Q: What does r2SCAN give for a neutral Ge vacancy (next to 3 C) in Ge3Si5C6 (Cm) (42-atom cell)?
A: The maximum host-atom displacement is 0.262 Å.

Q: What does r2SCAN give for neutral N at an interstitial site in Pd5RuNb2 (Pbam) (32-atom cell)?
A: The maximum host-atom displacement is 0.283 Å.

Q: What does r2SCAN give for neutral interstitial Ba in Ba6Na16N (Im-3m) (46-atom cell) (remark: doubtful: a label or description may not fit the structure that was computed)?
A: The maximum host-atom displacement is 3.746 Å.

Q: What does r2SCAN give for a neutral Sn vacancy (next to 4 Si) in SnGe2Si4 (Imm2) (28-atom cell)?
A: The maximum host-atom displacement is 2.744 Å.

Task: estimate the r2SCAN result for a neutral Li interstitial in Ga3Al2N2P3 (I-4m2) (50-atom cell).
Answer: maximum host-atom displacement 0.155 Å

Q: What does r2SCAN give for neutral B at an interstitial site in Nb2La2O5S2 (I4/mmm) (33-atom cell)?
A: The maximum host-atom displacement is 1.004 Å.

Task: estimate the r2SCAN result for neutral N at an interstitial site in RhMg2 (Cmcm) (36-atom cell).
Answer: maximum host-atom displacement 0.333 Å

Q: What does r2SCAN give for a neutral F interstitial in InMnGaF6 (P312) (27-atom cell)?
A: The maximum host-atom displacement is 0.923 Å.